Computed values

formula, space group, system, method, remark, calculated Eg^dir [eV], lab value
CaSr4O5(110), I4/m, 22.6 Å film, HISS, -, 3.896, -
GeSi2(110), I41/amd, "8.3 Å film, hydrogen-capped", DFT-HSE06, -, 2.098, -
strontium tellurate, C2/c, -, DFT-HSE06, -, 3.204, -
AuNaSe2(100), P21/c, 13.6 Å film, DFT-HSE06, -, 1.710, -
zinc-blende cadmium selenide(110), -, 6.5 Å film, DFT-PBEsol, -, 1.463, "bulk CdSe (sphalerite, F-43m): band gap = 1.7 eV (300 K, direct)"
CdCu2GeSSe3(010), Cm, 16.0 Å film, DFT-r2SCAN, -, 0.763, -
AlInS3, C2/m, "two-dimensional crystal, 1 layer", HISS+SOC, -, 3.410, -
BiCuS2(010), Fdd2, 9.7 Å film, DFT-HSE06, "doubtful: the cells may differ in a second way, such as a distortion that only some of them made, so their differences needn't come from the stated change", 1.982, bulk BiCuS2 (Pnma): band gap = 1.65 eV